formula & case & theory & remark & electron-impact ionization rate coefficient (Maxwellian electrons, kT = 2 eV) [m³/s] & electron-impact ionization rate coefficient (Maxwellian electrons, kT = 3 eV) [m³/s] & electron-impact ionization rate coefficient (Maxwellian electrons, kT = 5 eV) [m³/s] & electron-impact ionization rate coefficient (Maxwellian electrons, kT = 10 eV) [m³/s] \\
\hline
gaseous SnMeCl & name: chloro(methyl)tin & binary-encounter-Bethe (BEB) theory on G0W0 levels//ωB97X-D3(BJ) & not checked against measurements & 5e-16 & 3.6e-15 & 2.1e-14 & 9.5e-14 \\
gaseous TiCl3(hmds) & name: (bis(trimethylsilyl)amido)trichlorotitanium & binary-encounter-Bethe (BEB) theory on Hartree-Fock orbitals with an ωB97M-V threshold & not checked against measurements & 4.8e-16 & 5e-15 & 3.9e-14 & 2.3e-13 \\
gaseous Nb(SH)5 & name: pentakis(sulfanyl)niobium & binary-encounter-Bethe (BEB) theory on G0W0 levels//ωB97X-D3(BJ) & not checked against measurements & 1.1e-15 & 8.5e-15 & 5e-14 & 2.3e-13 \\
gaseous TiCp(NMe2) & name: (cyclopentadienyl)(dimethylamido)titanium & binary-encounter-Bethe (BEB) theory on G0W0 levels//ωB97X-D3(BJ) & not checked against measurements & 1.9e-15 & 1e-14 & 4.8e-14 & 2.1e-13 \\